Simulation summary

Calculations on rubidium magnesium iron fluoride (Rb₁₆MgFe₁₅F₄₈) [Fmmm, orthorhombic] with r2SCAN+U yield a volume of 14.5 Å³ per atom.
With r2SCAN+rVV10, we obtain for LaSc2Te4 [Pnma] a net magnetic moment of 0.00 μB per atom.
Calculations on gadolinium thorium telluride (GdThTe₆) [Amm2, orthorhombic] with r2SCAN+rVV10 yield a barrier to sliding of 4.11 meV/Å² and a barrier to sliding, at the harder gap if there are two of 4.11 meV/Å².
Calculations on the (110) surface of MgCd2Se2S [Cc] with r²SCAN yield a surface energy of 0.42 J/m².
Calculations on the (201̄) face of Mo-Pd compound Mo₂Pd₃ [C2/m, monoclinic] with r²SCAN yield a surface energy of 1.99 J/m².
Calculations on Mn₂Ge₃O₈ [C2/m, monoclinic] with r2SCAN+U+rVV10 yield a largest atomic moment of 4.18 μB, a magnetisation of 0.00 T and a lead of parallel spins over the best other order of -3 meV per magnetic atom.
Calculations on Sr15ZnIn16O40 [P1] with r2SCANh yield a theoretical band gap of 2.10 eV.
Calculations on TlAl7Si16O40(O2)4 [P1] with r2SCAN+rVV10 yield a formation energy of -2.78 eV per atom.
With r²SCAN, we obtain for the Ba-Rh compound BaRh [Cmcm, orthorhombic] a net magnetic moment of 0.00 μB per atom.
Calculations on W3Mo [Fm-3m] with r²SCAN yield a bulk modulus of 309 GPa.
Calculations on YRh2Ge2 [I4/mmm] with GGA-PBEsol yield a shear modulus of 71 GPa and a Young's modulus of 184 GPa.
Calculations on columbite-type cadmium metavanadate with r2SCAN+rVV10 yield a density of 5.24 g/cm³, an energy above competing phases of 12 meV/atom and a cohesive energy of 5.47 eV/atom. Experimentally, CdV2O6 (C2/m) has a density of 4280 kg/m³.
Calculations on Er₂MgSe₄ spinel with r2SCAN+rVV10 yield a volume of 27.1 Å³ per atom.
With r²SCAN, we obtain for the (311̄) face of zirconium copper germanide (Zr₂CuGe₂) [C2/m, monoclinic] a surface energy of 1.65 J/m².
With r2SCAN+rVV10, we obtain for potassium copper phosphide (K₃Cu₃P₂) [R3̄m, rhombohedral] a net magnetic moment of 0.00 μB per atom.
With the study of a defect (r2SCAN, against HSE06's band edges), we obtain for the point defect As_Ge in Ca₃GeO [Pnma, orthorhombic] a defect's formation energy in mid-gap, under the growth that favours it of 0.29 eV and a defect's formation energy in mid-gap on its cheapest site, under the growth that favours it of 0.29 eV.
Calculations on the (10-11) surface of Co3Al3Si [R-3m] with RPBE yield an adsorption energy of H by RPBE of -0.53 eV, an adsorption energy of CO by RPBE of -1.62 eV and an adsorption energy of H less that of CO by RPBE of 1.09 eV.
Calculations on Ge₃TeSe₂ [P3m1, trigonal] with vdW-DF3-opt2 yield a volume of 24.3 Å³ per atom.
With HSE, we obtain for Ca2ZnAs2 [Ibam] a theoretical least direct gap of 1.33 eV and a theoretical band gap with spin-orbit coupling of 0.84 eV.
With r²SCAN, we obtain for Zr5Hg4 [P63/mcm] a volume of 21.8 Å³ per atom.
With r2SCAN+rVV10, we obtain for Bi3TeS6 [P-1] a formation energy of -0.29 eV per atom.
Calculations on silver cadmium aluminum sulfide (AgCdAlS₃) [Cm, monoclinic] with the study of doping limits (r2SCAN+rVV10, against HSE06's band edges) yield a n-type doping limit below the conduction-band bottom of 0.59 eV and a p-type doping limit above the valence-band top of 0.26 eV.
With r2SCAN+rVV10, we obtain for the (0001) face of Y-Cu-Ga compound Y₃Cu₂Ga [P3̄m1, trigonal] a work function of 3.02 eV.
Calculations on Y5Si2Sb2 [Cmce] with r²SCAN yield a bulk modulus of 63 GPa.
With r²SCAN, we obtain for the (10-14) surface of Er2CO [R-3m] (remark: on (10−14), next to Er) a barrier to splitting gaseous H2 in r2SCAN of 0.025 eV, a barrier to splitting adsorbed H2 in r2SCAN of 0.18 eV and a transition-state energy for splitting H2 in r2SCAN of 0.02 eV.
With HSE06+D3, we obtain for Dy₂Te₄SO₁₄ [P1̄, triclinic] (remark: 4f moments left out) a net magnetic moment of 0.00 μB per atom.
With r²SCAN, we obtain for the C49 zirconium disilicide(111) surface a work function of 4.00 eV. Experiment gives ZrSi2 (Cmcm) a work function of 3.95 eV.
With r²SCAN, we obtain for Sr4GeN4 [P21/c] a net magnetic moment of 0.00 μB per atom.
With GGA-PBEsol, we obtain for cubic SrVO₃ [Pm3̄m, cubic] a formation energy of -2.87 eV per atom.
Calculations on the perovskite praseodymium orthochromite(101) surface (against: Si) with r2SCAN+rVV10 (remark: 4f levels left out) yield a semilocal ionisation energy of 3.12 eV and a semilocal electron affinity of 0.65 eV.
Calculations on the Rh₄SiAs₃(001) surface [Pm, monoclinic] with the study of adsorption in HSE06+D4 (starting from r2SCAN's structures) yield an adsorption energy of CO by HSE06+D4 of -1.25 eV.
Calculations on an isolated Zr impurity in titanium aluminum carbide (Ti₃AlC₄) [Pm3̄m, cubic] with r²SCAN yield a heat of solution of Zr of -3.11 eV, a heat of solution of Zr at saturation of -0.95 eV and a change of volume by one atom of Zr of 7.2 Å³.